We ran r2SCAN+rVV10 on an adatom of Sb on free-standing monolayer 2H-MoS2 and found that its favored charge state with the Fermi energy at the gap centre is 0.00 e.

We ran dielectric-dependent range-separated hybrid r2SCAN on I on Se's site in free-standing monolayer 2H-WSe2 and found that its favored charge state with the Fermi energy at the gap centre is 1 e, its maximum stable charge state is 1 e and its lowest accessible stable charge state q is -1 e.

We ran rev-vdW-DF2 on P_S–V_S complex with both defects in the same S plane of free-standing monolayer 2H-WS2 and found that its favored charge state with the Fermi energy at the gap centre is -1 e.